First-principles data

When CrSO₄·5H₂O [P-1] is calculated with r2SCAN+U+rVV10, the log-log slope of magnetic moment versus volume is 0.01 and the bulk modulus is 31.8 GPa.

We ran r2SCAN meta-GGA on B19 MoRh and found that its unscreened Drude plasma energy is 7.02 eV, its minimum unscreened ħω_p over polarizations is 6.56 eV, its energy of the lowest-lying plasmon is 10.67 eV, its solar energy absorption of an opaque layer is 35 %, its visible light transmittance of a 10 nm film is 10 % and its spectral width of the indefinite-permittivity range is 0.00 eV.

When Y₃RuZn₂ [Cmmm] is calculated with r2SCAN meta-GGA, the position of the reflectivity dip is 400 nm and the reflectivity at the bottom of the spectral dip is 41 %.

When K₂TlInBr₄ [P2/m] is calculated with r2SCAN+rVV10, the me* is 0.45 m_e.

We ran r2SCAN+U shifted to the HSE06 gap on Mg₃₀ZnFeO₃₂ [P4/mmm] and found that its static index of refraction (electronic only) is 1.73, its optical permittivity ε_opt is 3.01, its refractive index n (λ = 589 nm) is 1.75, its long-wavelength birefringence is 0.004, its birefringence at 589 nm is 0.005 and its Abbe no. is 55.

When CuZn2MnS4 [I-42m] is calculated with r2SCAN meta-GGA, the C_abs/V of a small sphere in water (400–700 nm) is 2.8 μm²/μm³ and the C_abs/V of a small sphere in water (700–1350 nm) is 16 μm²/μm³.

When CuIn₅S₈ [P-42m] is calculated with r2SCAN meta-GGA, the occupied S 3p band center relative to the valence band maximum is -3.22 eV.

When Li2TlPdBr6 [P-1] is calculated with HSE06 hybrid DFT, the calculated smallest direct band-gap energy Eg,dir is 1.27 eV.

We ran r2SCAN meta-GGA on Mn5Ir [C2/m] and found that its net magnetization is 0.0 μB/atom.

When VCoNiAl [F-43m] is calculated with r2SCAN meta-GGA, the bare plasma frequency ωpl is 3.32 eV, the square root of the mean-square Fermi velocity is 2.44 ×10⁵ m/s, the ρλ is 12.7 ×10⁻¹⁶ Ω m² and the transport spin polarization is 100 %.

When C₁₀H₁₈I₂O₄Sn [C2/c] is calculated with r2SCAN+rVV10, the ⟨V_Bader⟩(Sn) is 15.7 Å3, the ⟨V_Bader⟩(H) is 6.8 Å3, the ⟨V_Bader⟩(C) is 8.7 Å3, the ⟨V_Bader⟩(O) is 15.6 Å3 and the ⟨V_Bader⟩(I) is 52.3 Å3.

We ran r2SCAN meta-GGA on DyMg₃ [Fm-3m] (remark: 4f levels left out) and found that its calculated electronic band gap is 0.0 eV.

We ran r2SCAN+rVV10 on Sn3As4 [C2/m] and found that its As 4p-band center vs. EF (occupied states) is -3.31 eV.

When CuTi(PO4)2 [P1] is calculated with r2SCAN+U, the cell volume per atom is 12 A^3/atom.

We ran r2SCAN+rVV10 on Cs₆H₂Br₃Cl [C2/m] and found that its principal component of the electric field gradient at the hydrogen site is -0.012 ×10²¹ V/m², its (Vxx − Vyy)/Vzz at the H site is 0.27, its absolute value of eQV_zz/h at the hydrogen nucleus is 0.0008 MHz, its highest-frequency H NQR line is 0.0007 MHz, its principal component of the electric field gradient at the chlorine site is -0.53 ×10²¹ V/m² and its (Vxx − Vyy)/Vzz at the Cl site is 0.17.

We ran r2SCAN meta-GGA on KSr3RhO6 [R-3c] and found that its band-gap shift per unit pressure is -17.5 meV/GPa, its calculated hydrostatic deformation potential of the gap (dE_g/dlnV) is 1.48 eV, its calculated dE_g^dir/d ln V is 1.63 eV, its log-log slope of magnetic moment versus volume is 0.29 and its bulk modulus is 84.7 GPa.